HSE06 predicts that a regular Si-Si bond near the interface of SiO2 on Si(001) under 1.5% biaxial compression (1.5 Å into the Si from interface 1, at a site bonded to 1 O + 3 Si) (remark: one site in one model; one charge is only metastable; a lower state of another sort isn't counted; this method missed its lab check) has a +2/0 trap level above the silicon valence band edge of -0.60 eV, a (+2/0) charge transition level below the CBM of Si of 1.55 eV, an E(+2/0) − E$_V$, with E$_V$ of amorphous SiO$_2$ of 2.94 eV and a depth of the (+2/0) defect level below the conduction band edge of amorphous SiO$_2$ of 4.54 eV.
HSE06 predicts that a vacant O site near the interface of the HfO$_2$/SiO$_2$ stack on the (110) face of Si (amorphous HfO$_2$ side of the first SiO$_2$/HfO$_2$ boundary, interface 2, depth 1.5 Å, site coordinated to 3 Hf) (remark: one site in one model; this method missed its lab check) has a +1/0 trap level above the silicon valence band edge of 0.80 eV, a (+1/0) charge transition level below the CBM of Si of 0.33 eV, an E(+1/0) − E$_V$, with E$_V$ of amorphous SiO$_2$ of 4.51 eV, a depth of the (+1/0) defect level below the conduction band edge of amorphous SiO$_2$ of 2.96 eV, an E(+1/0) − E$_V$, with E$_V$ of amorphous HfO$_2$ of 3.61 eV and a depth of the (+1/0) defect level below the conduction band edge of amorphous HfO$_2$ of 1.95 eV.
r2SCAN gives near-interfacial nitrogen vacancy in the Si$_3$N$_4$/Si(111) system (5.1 Å deep in the a-Si$_3$N$_4$ layer measured from interface 2, bonded to 3 Si) (remark: one site in one model; a metastable level in HSE06; not converged with the cell's size; the same calculation in HSE06 missed its lab check) a 0/-1 trap level above the silicon valence band edge of 0.23 eV.